First-principles data

Q: What does DFT-PBEsol give for the (11-20) surface of Sn2SSe [R-3m] (6.2 Å film)?
A: The mean nearest-neighbour (NN) spacing is 2.793 Å, the extent of the slab's atomic coordinates along the surface normal is 3.954 Å and the minimum atomic pair distance r_min is 2.712 Å.

Q: What does DFT-r2SCAN give for the NiCo2Si6(11-20) surface [P-3m1] (5.6 Å film)?
A: The near-Fermi-level density of states (DOS, window half-width ≈ 0.2 eV) is 0.488 states/eV per atom.